Calculated properties

hybrid DFT (HSE06) run on MgZrO3 in R-3, (11-20) face, 5.3 Å film finished: calculated E_g (direct) = 5.614 eV
MACE-MPA-0 (machine-learned potential) run on Ir8SiGe3 in Pm finished: bulk modulus B = 333 GPa
hybrid DFT (HSE06) run on YbIn in Pm-3m, Xe_i^{0}, 32-atom cell finished: DOS near E_F (about ±0.4 eV) = 0.409 states/eV per atom
vdW-DF-C09 run on HfAuN in R-3m, (10-11) face, 12.1 Å film (remark: doubtful: the cells may differ in a second way, such as a distortion that only some of them made, so their differences needn't come from the stated change) finished: electron affinity = 4.4 eV
hybrid DFT (HSE06) run on SnSiGe2 in Imm2, (110) surface, 11.8 Å film, hydrogen-capped finished: electron affinity = 3.3 eV
SevenNet-0 (machine-learned potential) run on TaNb3Fe12 in Im-3m finished: bulk modulus B = 146 GPa
DFT (r2SCAN) run on MgScMoO4 in Imma, Ta_Mo, 25% Ta finished: DOS near E_F (about ±0.4 eV) = 0.356 states/eV per atom
DFT (r2SCAN) run on L10 CoPt, Si_Co, 1 in 16 finished: substitutional energy = -1.0 eV
PET-OMAD-S (machine-learned potential) run on AuAg8 in I4/mmm, (1 0 0) face, 4.3 Å film finished: specific surface energy = 1.3 J/m^2
rev-vdW-DF2 run on BiSbSeTe2 in P2/m finished: V/N = 32 A^3/atom
DFT-PBEsol run on Ba2GaSnAs in P21/m, (1 0 0) face, 22.6 Å film finished: specific surface energy = 0.3 J/m^2
r2SCAN+D4 run on Ga8Te4SeS3 in Pm, Bi_Te (site 4 of 4), 1 in 8 (remark: doubtful) finished: substitutional energy = 1.5 eV
SevenNet-0 (machine-learned potential) run on Nb4AlC2P in P-6m2, (11-20) surface, 7.9 Å film finished: specific surface energy = 2.2 J/m^2
PBEsol+U run on Ag2PdCoF6 in P-1, (1 1 0) face, 6.4 Å film finished: maximum spin magnetic moment on a single atom = 3.131 μ_B
hybrid DFT (HSE06) run on YAu3 in Pmmn finished: DOS near E_F (about ±0.4 eV) = 0.298 states/eV per atom
LAK run on SnGeSeTe in R3m, (11-20) surface, 4.2 Å film finished: calculated E_g (direct) = 1.494 eV
TASK run on HfTaSi in I4/mmm, (001) surface, 7.2 Å film finished: vacuum work function = 2.7 eV
DFT (r2SCAN) run on B6N3P2As in P3m1, N_P^{0} (site 2 of 2), 48-atom cell, from the pure elements finished: E_form = -1.0 eV
DFT-PBEsol run on Mg4Co in C2/c, Mn_Co, 1 in 6 finished: lattice parameter a = 7.873 Å, b lattice parameter = 12.69 Å, cell length c = 5.139 Å, avg. dopant–NN distance (10 neighbors) = 2.690 Å, relative change in volume per atom = 0.863 %
DFT (LDA) run on PdPb4 in Ccce finished: DOS near E_F (about ±0.4 eV) = 0.465 states/eV per atom
PBEsol+DMFT run on InRhF6 in C2/m, two-dimensional crystal, 1 layer finished: maximum long-time d-shell magnetic moment in the paramagnetic phase = 0.051 μ_B, highest instantaneous on-site magnetic moment of the d electrons = 0.784 μ_B
hybrid DFT (HSE06) run on BaCd in Pm-3m, (1 1 0) face, 11.7 Å film (remark: doubtful: it includes the strain energy of another functional's geometry) finished: specific surface energy = 0.4 J/m^2
DFT (r2SCAN) run on Sr4FeSbO8 in Cmmm, neutral Sr vacancy (site 2 of 2), 28-atom cell, from the pure elements (remark: not the ground state; doubtful) finished: E_form = 6.8 eV
HSE06+D3 run on Pd3V2S8 in P-3m1, two-dimensional crystal, 3 layers finished: calculated band gap = 2.3 eV